## Ir (#225), randomly distributed Ti_Ir substitutional defects, mean over directions with stationary atoms, 2.9 defects for every 100 sites of the host lattice
r2SCAN + Kubo-Greenwood on PBEsol geometries results
remark: spin-orbit coupling, which is left out, would probably raise it
residual electrical resistivity: 8.8 μΩ-cm
residual electrical resistivity normalized by defect concentration: 3.1 μΩ cm per % of sites

## Al₃Sc (#221), randomly distributed Mg_Al substitutional defects, 12.0 defects per 100 lattice sites, i.e. 16% of the Al sublattice, static lattice, directionally averaged
PBEsol + Kubo-Greenwood results
residual electrical resistivity: 21.8 μΩ-cm
residual electrical resistivity normalized by defect concentration: 1.8 μΩ cm per % of sites

## Ta (#229), randomly distributed Ge_Ta substitutional defects, mean over directions with stationary atoms, 12.0 defects for every 100 sites of the host lattice
r2SCAN + Kubo-Greenwood on PBEsol geometries results
residual electrical resistivity: 70.4 μΩ-cm
residual electrical resistivity normalized by defect concentration: 5.9 μΩ cm per % of sites

## Mo (#229), randomly distributed I_Mo substitutional defects, mean over directions with stationary atoms, 3.0 defects for every 100 sites of the host lattice
LDA + Kubo-Greenwood on PBEsol geometries results
residual electrical resistivity: 26.4 μΩ-cm
residual electrical resistivity normalized by defect concentration: 8.8 μΩ cm per % of sites

## Al (#225), randomly distributed Nb_Al substitutional defects, mean over directions with stationary atoms, 5.8 defects for every 100 sites of the host lattice
LDA + Kubo-Greenwood on PBEsol geometries results
residual electrical resistivity: 41.5 μΩ-cm
residual electrical resistivity normalized by defect concentration: 7.2 μΩ cm per % of sites

## CoSi (#198), randomly distributed O interstitials, concentration of 6.2 per 100 lattice sites, magnetic moments initialized parallel, no lattice vibrations, isotropic average, spin-up and spin-down channels conducting in parallel
r2SCAN + Kubo-Greenwood on PBEsol geometries results
remark: not checked against measurements; spin mixing could raise it; unreliable and perhaps mostly an artifact, as the method gives even the perfect crystal a sizable resistivity; the host has few or slow carriers, so it may be off severalfold; this functional tends to overestimate metals' moments
residual electrical resistivity: 545 μΩ-cm
residual electrical resistivity normalized by defect concentration: 87 μΩ cm per % of sites

## W (#229), randomly distributed F_W substitutional defects, mean over directions with stationary atoms, 12.0 defects for every 100 sites of the host lattice
PBEsol + Kubo-Greenwood results
remark: spin-orbit coupling, which is left out, would probably raise it; the lattice partly rebuilt itself on relaxing
residual electrical resistivity: 109 μΩ-cm
residual electrical resistivity normalized by defect concentration: 9.1 μΩ cm per % of sites

## Rh (#225), randomly distributed I_Rh substitutional defects, mean over directions with stationary atoms, 2.9 defects for every 100 sites of the host lattice
r2SCAN + Kubo-Greenwood on PBEsol geometries results
residual electrical resistivity: 12.5 μΩ-cm
residual electrical resistivity normalized by defect concentration: 4.3 μΩ cm per % of sites

## Al₃Zr (#221), atomic site-swapping disorder, long-range order parameter S = 0.00, with 1 fully ordered and 0 fully disordered, static lattice, directionally averaged
r2SCAN + Kubo-Greenwood on PBEsol geometries results
remark: not checked against measurements; the lattice partly rebuilt itself on relaxing; a cell changed shape, which a film might not allow
residual electrical resistivity: 152 μΩ-cm

## amorphous Ru45Si30O25, melt-quenched, atoms at rest
LDA + Kubo-Greenwood on PBEsol geometries results
remark: the same calculation in r2SCAN missed its lab check on glasses; the true value may be far higher, owing to localization; its elements have begun to separate, so it may depend on the cell's size; a learned potential made the glass
ρ0: 321 μΩ-cm

## CuAl2 (I4/mcm), randomly placed Pd atoms on Cu sites, 2.9 per 100 lattice sites, or 9% of the Cu sites, atoms at rest, averaged over directions
r2SCAN + Kubo-Greenwood on PBEsol geometries results
remark: the extrapolation to zero broadening is over 20% unsure; may be somewhat high, as the method gives the perfect crystal a resistivity too
residual electrical resistivity: 4.1 μΩ-cm
residual electrical resistivity normalized by defect concentration: 1.4 μΩ cm per % of sites

## Al₃Y (#194), atomic site-swapping disorder, long-range order parameter S = 0.75, with 1 fully ordered and 0 fully disordered, static lattice, directionally averaged
r2SCAN + Kubo-Greenwood on PBEsol geometries results
remark: not checked against measurements; the lattice partly rebuilt itself on relaxing
residual electrical resistivity: 102 μΩ-cm

## TiSi₂ (#70), randomly distributed Al_Si substitutional defects, 2.9 defects per 100 lattice sites, i.e. 4% of the Si sublattice, static lattice, directionally averaged
LDA + Kubo-Greenwood on PBEsol geometries results
remark: the extrapolation to zero broadening is over 20% unsure; may be somewhat high, as the method gives the perfect crystal a resistivity too
residual electrical resistivity: 8.9 μΩ-cm
residual electrical resistivity normalized by defect concentration: 3.1 μΩ cm per % of sites

## CoSi₂ (#225), randomly distributed Ar_Co substitutional defects, 5.8 defects per 100 lattice sites, i.e. 17% of the Co sublattice, static lattice, directionally averaged
r2SCAN + Kubo-Greenwood on PBEsol geometries results
remark: the lattice partly rebuilt itself on relaxing; a cell changed shape, which a film might not allow
residual electrical resistivity: 281 μΩ-cm
residual electrical resistivity normalized by defect concentration: 48 μΩ cm per % of sites

## amorphous Ta72Al18N10, melt-quenched, atoms at rest
PBEsol + Kubo-Greenwood results
remark: the same calculation in r2SCAN missed its lab check on glasses; a learned potential made the glass
ρ0: 160 μΩ-cm

## Ru (#194), randomly distributed S_Ru substitutional defects, mean over directions with stationary atoms, 12.0 defects for every 100 sites of the host lattice
LDA + Kubo-Greenwood on PBEsol geometries results
remark: many defects may have changed form on relaxing
residual electrical resistivity: 73.0 μΩ-cm
residual electrical resistivity normalized by defect concentration: 6.1 μΩ cm per % of sites